tetragonal ScCoBC (space group P4mm)
functional: r2SCAN
mean density of states in a window of roughly ±0.2 eV centred on E<sub>F</sub>: 0.546 states/eV per atom

tetragonal ReTeMo<sub>2</sub>O<sub>12</sub> (space group I4mm)
functional: PBE
E<sub>form</sub>: -1.51 eV/atom

Mo3ReS5Se3 (space group Pm), -1% [010] uniaxial strain
functional: PBE+D3(BJ)
mean density of states in a window of roughly ±0.4 eV centred on E<sub>F</sub>: 0.251 states/eV per atom
energy difference ΔE with respect to the unstrained lattice: 0.924 meV per atom
uniaxial stress (tension positive): -1.541 GPa

CuInF4 (space group Cmmm), +3.6% shear strain between [010] and [100]
functional: PBE+U
calculated electronic band gap: 0.00 eV

orthorhombic Ti<sub>4</sub>CN<sub>3</sub> (space group Cmmm), +0.8% uniaxial strain along [001]
functional: MACE-MPA-0 (machine-learned potential)
V/N: 9.7 Å3/atom

hexagonal ordered In<sub>0.5</sub>Al<sub>0.5</sub>Sb (space group P-6m2)
functional: PBEsol
V/N: 30.7 Å3/atom

monoclinic Ge<sub>2</sub>InSbTe<sub>5</sub> (space group Cm), +4.5% biaxial strain in the (100) plane
functional: HSE06@PBE
calculated electronic band gap: 0.45 eV

monoclinic ZrTiWSi<sub>6</sub> (space group P2), +1.5% biaxial strain in the (001) plane
functional: rev-vdW-DF2
mean density of states in a window of roughly ±0.2 eV centred on E<sub>F</sub>: 0.266 states/eV per atom

hexagonal ordered Ta<sub>0.2</sub>Nb<sub>0.8</sub>N (space group P-6m2), +1% biaxial strain in the (0001) plane
functional: PBEsol
V/N: 10.8 Å3/atom

TeCl2 (space group P42/mnm)
functional: LDA
V/N: 34.6 Å3/atom

tetragonal PbCaHf<sub>2</sub>O<sub>6</sub> (space group P4/mmm)
functional: PBEsol
electron band mass: 0.62 m₀

monoclinic ordered Ge<sub>0.75</sub>Si<sub>0.25</sub>O<sub>2</sub> (space group P2), -2.25% biaxial strain in the (100) plane, other dimensions held
functional: PBEsol
avg. NN distance r<sub>NN</sub>: 1.798 Å
minimum first-shell coordination distance d<sub>min</sub> of Si: 1.753 Å
maximum first-shell Si–neighbour separation r<sub>max</sub>: 1.822 Å